First-principles data

hybrid DFT (HSE06) predicts that a complex of an oxygen-site vacancy and boron substituting for magnesium in magnesium oxide (MgO) (charge 0, spin 1/2, about Cs symmetry, nucleus: Mg with 5 O at 2.05 to 2.13 Å and 1 B at 2.48 Å, 2.48 Å from the atom with the most spin, mean of 2 alike) has a ²⁵Mg quadrupolar coupling constant CQ of -0.97 MHz, a η_EFG of 0.76, an integrated spin magnetization in the atom's Voronoi volume of 0.051 electrons, a PAW-sphere s spin population of the atom of 0.004 electrons, a p-orbital spin population in the atom's PAW sphere of 0.005 electrons and a d-projected spin magnetization within the atom's PAW sphere of 0.001 electrons.